Calculated properties

Compound & Symmetry & System & Theory & Remark & Result \\
\hline
CuHg2BS4 & I-4 & - & r2SCAN & - & energy of formation -0.31 eV/atom \\
H$_{2}$HgNCl & Pmma & +1% uniaxial strain parallel to [010] & evGW@r2SCAN & - & theoretical smallest direct gap 5.623 eV \\
MnCuSe$_{2}$ & P$\bar{4}$m2 & - & rVV10 & - & density of states within about 0.2 eV of the Fermi level 0.422 states/eV per atom; mean Fermi velocity 3.609 10⁵ m/s; spin polarisation near the Fermi level 99.01 %; shear modulus (Hill average) 13.88 GPa; Young's modulus (Hill average) 36.13 GPa; elastic constant C11 67.57 GPa \\
RbK2LaCl6 & R3 & - & r2SCAN & doubtful: two programs disagree under PBEsol & lattice constant c 20.35 Å \\
B$_{2}$PAs & I$\bar{4}$2d & -1.5% uniaxial strain parallel to [110] & GFN1-xTB (tight binding) & - & energy relative to the unstrained cell 2.901 meV/atom; uniaxial stress, positive in tension -5.026 GPa \\
ZrCuAg$_{2}$ & I$\bar{4}$m2 & using the ZrAuAg$_{2}$ cell parameters & WC & - & density of states within about 0.2 eV of the Fermi level 0.741 states/eV per atom; mean Fermi velocity 3.773 10⁵ m/s \\
K$_{2}$HfTeO$_{6}$ & Fm$\bar{3}$m & -1.2% uniaxial strain parallel to [001] & r2SCAN+D3(BJ) & without LO-TO splitting & top optical phonon 876 cm-1 \\
Zr$_{2}$SnS$_{6}$ & C2/m & - & r2SCAN & - & theoretical band gap 1.01 eV \\
HfPd6Zn & P4/mmm & - & PBEsol & - & volume 14.9 Å³/atom \\
V$_{3}$W & P4/mmm & - & r2SCAN & - & density of states within about 0.2 eV of the Fermi level 1.361 states/eV per atom; mean Fermi velocity 4.021 10⁵ m/s; Drude plasma energy (mean over directions) 7.445 eV; Drude plasma energy (in the basal plane) 7.338 eV; Drude plasma energy (along c) 7.654 eV; resistivity times mean free path, ρλ (mean over directions) 4.481 10⁻¹⁶ Ω m² \\
Cs$_{2}$Ag$_{2}$ZrS$_{3}$Se & P1 & - & AM05 & - & volume 29.5 Å³/atom \\
CaTiSnO$_{5}$ & C2/c & - & HSE06 & - & mean distance from Sn to its 4 nearest neighbours 1.928 Å \\